Crystal	Space group	System	Method	Remark	Result
Ti2ZnAl2Ga	P2/m	-	HSE12s	-	volume 15.5 Å³/atom
SrIrSi(100)	P4/nmm	d_slab = 6.1 Å	HSEsol	-	calculated band gap 0.00 eV
HgZn2S2Se(11-20)	R3m	d_slab = 3.9 Å	HSE	-	mean distance to the nearest neighbour 2.321 Å; distance between the film's outermost nuclei 2.850 Å; shortest distance between two atoms 2.259 Å
CrSb3S8	R-3m	two-dimensional crystal, 2-layer stack	rVV10	-	density of states within about 0.2 eV of the Fermi level 0.321 states/eV per atom; spin polarisation near the Fermi level -9.84 %; largest spin moment on one atom 2.107 μB
Ca3Cu4Si2	C2/m	neutral silicon-on-copper antisite defect (Si_Cu) (next to 2 Cu and 1 Si), supercell of 27 atoms	r2SCAN+rVV10	-	density of states within about 0.4 eV of the Fermi level 0.397 states/eV per atom
TiVCrMn(110)	P4mm	d_slab = 8.2 Å	HSE12s	-	work function 4.80 eV
K3Mn2O8	R-3m	neutral vacancy on the manganese sublattice (V_Mn), 26-atom cell, chemical potentials of the pure elements	r²SCAN	doubtful	defect formation energy 12.93 eV
SrTe(10-10)	P63/mmc	d_slab = 8.0 Å	DFT-LDA	doubtful: it includes the strain energy of another functional's geometry	surface energy 0.50 J/m2